{"formula": "near-interface hydrogen interstitial in a-Al2O3/ML-MoS2", "case": "0.3 Å from interface 2 on the monolayer MoS2 side, q = +1: bonded to 1 O, q = -1: bonded to 1 S", "xc": "TASK", "remark": "one site in one model; one charge is only metastable; includes a wider rearrangement of the stack; its depth differs with its charge; the same calculation in HSE06 missed its lab check", "trap energy above the valence band of 1L MoS2, +1/0 transition [eV]": 4.87, "trap energy above the valence band of 1L MoS2, +1/-1 transition [eV]": 3.37}
{"formula": "terminal O atom attached to only one Si near the a-SiO2/monolayer MoS2 heterointerface", "case": "within non-crystalline SiO2, 0.7 Å from interface no. 2", "xc": "HISS", "remark": "one site in one model; a metastable level in HSE06; includes a wider rearrangement of the stack; the defect moves or rebonds away from this site; the same calculation in HSE06 missed its lab check", "trap energy above the valence band of 1L MoS2, +1/0 transition [eV]": 1.23, "trap energy above the valence band of 1L MoS2, 0/-1 transition [eV]": 0.55}